Computed values

LaYTe6 in Amm2 was studied in LDA, where its average DOS within approximately ±0.2 eV of the Fermi level equals 0.277 states/eV per atom.

NbTaN₂ (112̄0) in P6̄m2 (8.9 Å thick) was studied in LDA, where its average DOS within approximately ±0.2 eV of the Fermi level equals 0.547 states/eV per atom.

Within PBE, B2 CoHf (110) (8.9 Å thick) is found to have an average DOS within approximately ±0.2 eV of the Fermi level of 0.707 states/eV per atom and a largest atomic spin magnetic moment of 0.590 Bohr magnetons.

A (001) film of Fe (about 9 Å thick, with Co for the outermost Fe) was studied in PBEsol, where its average DOS within approximately ±0.2 eV of the Fermi level equals 1.462 states/eV per atom, its DOS spin polarization near E_F equals -65.19 % and its largest atomic spin magnetic moment equals 2.424 Bohr magnetons.

The (11-20) surface of ScVNO in R3m (6.0 Å film) was studied in PBE (remark: doubtful), where its average DOS within approximately ±0.2 eV of the Fermi level equals 0.673 states/eV per atom.

Within r2SCAN, Nb2CS2 in R-3m is found to have an average DOS within approximately ±0.2 eV of the Fermi level of 0.307 states/eV per atom.

Within PBEsol, Mo₂W₃ (110) in C2/m (12.6 Å thick) is found to have an average DOS within approximately ±0.2 eV of the Fermi level of 0.715 states/eV per atom.

The (11-20) surface of TiWN2 in P-6m2 (4.3 Å film) was studied in PBEsol, where its average DOS within approximately ±0.2 eV of the Fermi level equals 0.784 states/eV per atom.

Within LDA, Au₂Pd (001) in I4/mmm (11.8 Å thick) is found to have an average DOS within approximately ±0.2 eV of the Fermi level of 0.401 states/eV per atom.

Ag (001) (12.4 Å thick) was studied in BLYP, where its average DOS within approximately ±0.2 eV of the Fermi level equals 0.263 states/eV per atom.

Within PBEsol, AlTi (001) in C2/m (13.0 Å thick) is found to have an average DOS within approximately ±0.2 eV of the Fermi level of 0.867 states/eV per atom.

Within AM05, a thin film exposing the (001) face of NiH (t ≈ 7 Å, outermost Ni atoms replaced with Co) is found to have an average DOS within approximately ±0.2 eV of the Fermi level of 0.952 states/eV per atom, a DOS spin polarization near E_F of -68.43 % and a largest atomic spin magnetic moment of 1.173 Bohr magnetons.

Within PBEsol, SiC (010) in Cm (7.2 Å thick) is found to have an average DOS within approximately ±0.2 eV of the Fermi level of 0.225 states/eV per atom.

SnCdAs₂ (112̄0) in R3̄m (8.0 Å thick) was studied in optB88-vdW, where its average DOS within approximately ±0.2 eV of the Fermi level equals 0.553 states/eV per atom.

Within LDA, AlAg (112̄0) in R3̄m (10.4 Å thick) is found to have an average DOS within approximately ±0.2 eV of the Fermi level of 0.397 states/eV per atom.

Within r2SCAN, TiNiGe2 in Pmn21 is found to have an average DOS within approximately ±0.2 eV of the Fermi level of 0.440 states/eV per atom.